First-principles data

According to PBE force theorem, Fe$_6$HfSc$_2$ in Imma, No. 74 (transition: Curie) has a force-theorem Weiss temperature of 1272 K, a spin-wave bandwidth (magnetic force theorem) of 548 meV and a magnon stiffness calculated with the force theorem of 624 meV Å².
At the r2SCAN level, ReWB$_2$ in Amm2, No. 38 shows a bulk modulus K of 364 GPa.
According to r2SCAN, Ru$_3$LuGe$_2$ in P6/mmm, No. 191 has a site magnetic moment (max.) of 0.38 μB, a μ_0M_s of 0.12 T, a Fermi-level spin polarization magnitude of 26 % and an energy gain of the FM state over the most stable alternative spin configuration of 4 meV per magnetic atom.
At the r2SCAN level, Fe$_2$Ni$_3$ZnO$_8$ in R-3m, No. 166 (remark: the magnetic order is undecided) shows a magnetic moment of 0.4 μB/atom.